Computed values

At the r2SCAN+rVV10 level, Ca and Hf co-doped wurtzite AlN (16.7% and 16.7% of cation sites, respectively) ((0001) growth plane, 0% biaxial strain, one quasi-random Al32Ca8Hf8N48 simulation cell, free of domain walls) (remark: not checked against measurements) shows a second-order elastic constant C11 of 274 GPa, a second-order elastic constant C12 of 132 GPa, a second-order elastic constant C13 of 116 GPa, a second-order elastic constant C33 of 224 GPa and a second-order elastic constant C44 of 83 GPa.
According to PBEsol, wurtzite Al0.75Sc0.25N with Si on 4.17% of the cation sites and C on 4.17% of the anion sites (stress-free, one quasi-random Al34Sc12Si2C2N46 cell, single domain) (remark: not checked against measurements) has a second-order elastic constant C11 of 314 GPa, a second-order elastic constant C12 of 148 GPa, a second-order elastic constant C13 of 127 GPa, a second-order elastic constant C33 of 217 GPa and a second-order elastic constant C44 of 101 GPa.
At the r2SCAN+rVV10 level, wurtzite ZnO with Na on 4.17% of the cation sites and Ga on 4.17% of the cation sites (stress-free, one quasi-random Zn44Na2Ga2O48 cell, single domain) (remark: not checked against measurements) shows a second-order elastic constant C11 of 204 GPa, a second-order elastic constant C12 of 128 GPa, a second-order elastic constant C13 of 113 GPa, a second-order elastic constant C33 of 211 GPa and a second-order elastic constant C44 of 36 GPa.
According to PBEsol, wurtzite Al0.83Sc0.17N with Lu on 4.17% of the cation sites (stress-free, one quasi-random Al38Sc8Lu2N48 cell, single domain) (remark: not checked against measurements) has a second-order elastic constant C11 of 316 GPa, a second-order elastic constant C12 of 141 GPa, a second-order elastic constant C13 of 125 GPa, a second-order elastic constant C33 of 249 GPa and a second-order elastic constant C44 of 96 GPa.
According to LDA, yttrium-doped wurtzite GaN (8.33% of cation sites) (stress-free, Ga44Y4N48 SQS supercell, one configuration, monodomain) (remark: not checked against measurements) has a second-order elastic constant C11 of 324 GPa, a second-order elastic constant C12 of 139 GPa, a second-order elastic constant C13 of 113 GPa, a second-order elastic constant C33 of 334 GPa and a second-order elastic constant C44 of 85 GPa.
At the r2SCAN+rVV10 level, polar orthorhombic (Pca21) HfO2 with Al on 6.25% of the cation sites and Ta on 6.25% of the cation sites (unstressed, one Hf28Al2Ta2O64 special quasi-random structure, single-domain, long axis labelled 1, positive 3 along the polarization relative to the fluorite parent phase) (remark: not checked against measurements) shows a second-order elastic constant C11 of 350 GPa, a second-order elastic constant C22 of 405 GPa, a second-order elastic constant C33 of 406 GPa, a second-order elastic constant C23 of 132 GPa, a second-order elastic constant C13 of 98 GPa and a second-order elastic constant C12 of 131 GPa.
According to r2SCAN+rVV10, polar Pca2₁ Hf0.5Zr0.5O2 containing Sr on 3.12% of cation sites together with compensating O-site vacancies on 1.56% of O sites ((111)-oriented film, ε = 0% (biaxial), one Zr16Hf15SrO63 special quasirandom structure, monodomain, x1 along the long cell axis, x3 along P referenced to fluorite) (remark: not checked against measurements) has a second-order elastic constant C11 of 375 GPa, a second-order elastic constant C22 of 378 GPa, a second-order elastic constant C33 of 373 GPa, a second-order elastic constant C23 of 123 GPa, a second-order elastic constant C13 of 114 GPa and a second-order elastic constant C12 of 145 GPa.
According to PBEsol, magnesium-doped wurtzite ZnO (50% of cation sites) ((0001) growth plane, +1% biaxial strain, one quasi-random Zn24Mg24O48 simulation cell, free of domain walls) (remark: not checked against measurements) has a second-order elastic constant C11 of 191 GPa, a second-order elastic constant C12 of 107 GPa, a second-order elastic constant C13 of 99 GPa, a second-order elastic constant C33 of 150 GPa and a second-order elastic constant C44 of 47 GPa.
According to r2SCAN, wurtzite AlN with Gd on 25% of the cation sites (stress-free, one quasi-random Al36Gd12N48 cell, single domain) (remark: not checked against measurements) has a second-order elastic constant C11 of 278 GPa, a second-order elastic constant C12 of 126 GPa, a second-order elastic constant C13 of 113 GPa, a second-order elastic constant C33 of 271 GPa and a second-order elastic constant C44 of 81 GPa.
According to r2SCAN, polar orthorhombic (Pca21) ZrO2 with La on 6.25% of the cation sites and Ta on 6.25% of the cation sites ((001) film at +2% biaxial strain, one quasi-random Zr28La2Ta2O64 cell, single domain, axis 1 the long one and 3 along the polarization as counted from fluorite) (remark: not checked against measurements) has a second-order elastic constant C11 of 98 GPa, a second-order elastic constant C22 of 307 GPa, a second-order elastic constant C33 of 315 GPa, a second-order elastic constant C23 of 89 GPa, a second-order elastic constant C13 of 18 GPa and a second-order elastic constant C12 of 6 GPa.
According to r2SCAN, yttrium-doped wurtzite AlN, 8.33% of cation sites, column-ordered along the c direction (fully relaxed Al44Y4N48 supercell, single-domain) (remark: not checked against measurements) has a second-order elastic constant C11 of 360 GPa, a second-order elastic constant C12 of 140 GPa, a second-order elastic constant C13 of 107 GPa, a second-order elastic constant C33 of 355 GPa and a second-order elastic constant C44 of 109 GPa.
At the PBEsol level, polar orthorhombic (Pca21) ZrO2 with La on 6.25% of the cation sites, compensating vacancies on 1.56% of the O sites and uncompensated vacancies on 1.56% of the O sites (stress-free, one quasi-random Zr30La2O62 cell, single domain, axis 1 the long one and 3 along the polarization as counted from fluorite) (remark: not checked against measurements; the gap is narrow, which makes responses unsure) shows a second-order elastic constant C11 of 332 GPa, a second-order elastic constant C22 of 340 GPa, a second-order elastic constant C33 of 333 GPa, a second-order elastic constant C23 of 116 GPa, a second-order elastic constant C13 of 107 GPa and a second-order elastic constant C12 of 134 GPa.
According to LDA, Ce-substituted Pca2₁ Hf0.5Zr0.5O2, 6.25% of cation sites ((001)-oriented film, ε = 0% (biaxial), one Hf15Zr15Ce2O64 special quasirandom structure, monodomain, x1 along the long cell axis, x3 along P referenced to fluorite) (remark: not checked against measurements) has a second-order elastic constant C11 of 401 GPa, a second-order elastic constant C22 of 399 GPa, a second-order elastic constant C33 of 382 GPa, a second-order elastic constant C23 of 139 GPa, a second-order elastic constant C13 of 134 GPa and a second-order elastic constant C12 of 168 GPa.
According to LDA, gadolinium-doped wurtzite AlN (41.7% of cation sites) (stress-free, Al28Gd20N48 SQS supercell, one configuration, monodomain) (remark: not checked against measurements) has a second-order elastic constant C11 of 219 GPa, a second-order elastic constant C12 of 122 GPa, a second-order elastic constant C13 of 123 GPa, a second-order elastic constant C33 of 204 GPa and a second-order elastic constant C44 of 59 GPa.
At the LDA level, scandium-doped wurtzite GaN (12.5% of cation sites) (stress-free, Ga42Sc6N48 SQS supercell, one configuration, monodomain) (remark: not checked against measurements) shows a second-order elastic constant C11 of 330 GPa, a second-order elastic constant C12 of 141 GPa, a second-order elastic constant C13 of 116 GPa, a second-order elastic constant C33 of 334 GPa and a second-order elastic constant C44 of 86 GPa.
At the LDA level, polar Pca2₁ HfO2 containing Mn on 6.25% of cation sites together with compensating O-site vacancies on 3.12% of O sites (unstressed, one Hf30Mn2O62 special quasi-random structure, single-domain, long axis labelled 1, positive 3 along the polarization relative to the fluorite parent phase) (remark: not checked against measurements) shows a second-order elastic constant C11 of 385 GPa, a second-order elastic constant C22 of 379 GPa, a second-order elastic constant C33 of 384 GPa, a second-order elastic constant C23 of 133 GPa, a second-order elastic constant C13 of 127 GPa and a second-order elastic constant C12 of 155 GPa.
According to r2SCAN+rVV10, lutetium-doped wurtzite Al0.75Sc0.25N (8.33% of cation sites) (stress-free, Al32Sc12Lu4N48 SQS supercell, one configuration, monodomain) (remark: not checked against measurements) has a second-order elastic constant C11 of 303 GPa, a second-order elastic constant C12 of 150 GPa, a second-order elastic constant C13 of 131 GPa, a second-order elastic constant C33 of 222 GPa and a second-order elastic constant C44 of 100 GPa.
According to PBEsol, charge-compensated wurtzite Al0.67Sc0.33N with 2.08% of the cation sites and 2.08% of the N sites vacant (stress-free, Al31Sc16N47 SQS supercell, one configuration, monodomain) has a second-order elastic constant C11 of 273 GPa, a second-order elastic constant C12 of 142 GPa, a second-order elastic constant C13 of 122 GPa, a second-order elastic constant C33 of 156 GPa and a second-order elastic constant C44 of 91 GPa.
At the LDA level, polar orthorhombic (Pca21) HfO2 with Sc on 12.5% of the cation sites and Nb on 12.5% of the cation sites (unstressed, one Hf24Sc4Nb4O64 special quasi-random structure, single-domain, long axis labelled 1, positive 3 along the polarization relative to the fluorite parent phase) (remark: not checked against measurements) shows a second-order elastic constant C11 of 409 GPa, a second-order elastic constant C22 of 404 GPa, a second-order elastic constant C33 of 390 GPa, a second-order elastic constant C23 of 135 GPa, a second-order elastic constant C13 of 124 GPa and a second-order elastic constant C12 of 161 GPa.
According to HSE06, polar orthorhombic (Pca21) Hf0.5Zr0.5O2 with Gd on 12.5% of the cation sites, Ce on 6.25% of the cation sites and compensating vacancies on 3.12% of the O sites (stress-free, one quasi-random Hf13Zr13Gd4Ce2O62 cell, single domain, axis 1 the long one and 3 along the polarization as counted from fluorite) (remark: not checked against measurements; the polar phase is strongly distorted; a more distorted form of the stress-free polar phase is lower) has a second-order elastic constant C11 of 318 GPa, a second-order elastic constant C22 of 399 GPa, a second-order elastic constant C33 of 399 GPa, a second-order elastic constant C23 of 136 GPa, a second-order elastic constant C13 of 110 GPa and a second-order elastic constant C12 of 119 GPa.
At the PBEsol level, yttrium-doped wurtzite AlN (8.33% of cation sites) (stress-free, Al44Y4N48 SQS supercell, one configuration, monodomain) (remark: not checked against measurements) shows a second-order elastic constant C11 of 334 GPa, a second-order elastic constant C12 of 138 GPa, a second-order elastic constant C13 of 115 GPa, a second-order elastic constant C33 of 301 GPa and a second-order elastic constant C44 of 100 GPa.
According to HSE06, polar orthorhombic ZrO2 (space group Pca2₁) (stress-free, single domain, axis 1 the long one and 3 along the polarization as counted from fluorite) (remark: not checked against measurements) has a second-order elastic constant C11 of 355 GPa, a second-order elastic constant C22 of 405 GPa, a second-order elastic constant C33 of 398 GPa, a second-order elastic constant C23 of 131 GPa, a second-order elastic constant C13 of 101 GPa and a second-order elastic constant C12 of 136 GPa.
According to PBEsol, wz-AlN ((0001) film, equibiaxial in-plane strain -3%, uniformly polarized single domain) (remark: not checked against measurements) has a second-order elastic constant C11 of 433 GPa, a second-order elastic constant C12 of 181 GPa, a second-order elastic constant C13 of 112 GPa, a second-order elastic constant C33 of 441 GPa and a second-order elastic constant C44 of 98 GPa.
At the LDA level, Te-substituted Pca2₁ ZrO2, 6.25% of cation sites (unstressed, one Zr30Te2O64 special quasi-random structure, single-domain, long axis labelled 1, positive 3 along the polarization relative to the fluorite parent phase) (remark: not checked against measurements) shows a second-order elastic constant C11 of 385 GPa, a second-order elastic constant C22 of 375 GPa, a second-order elastic constant C33 of 360 GPa, a second-order elastic constant C23 of 131 GPa, a second-order elastic constant C13 of 127 GPa and a second-order elastic constant C12 of 163 GPa.